r2SCAN+D3(BJ) run on CsRb3P2Br10 (space group Pmm2, orthorhombic) (remark: doubtful) finished: m_e* = 0.62 m0
PBEsol run on K2InBiI6 (space group R3, rhombohedral) finished: bulk modulus = 14 GPa
vdW-DF-cx run on Pd2Pt6Ga (space group Imm2) finished: near-Fermi-level density of states (DOS, window half-width ≈ 0.2 eV) = 1.022 states/eV per atom
r2SCAN run on Ca2Cu3AlSn4 (space group P-4m2, tetragonal) finished: ΔH_f = -0.34 eV per atom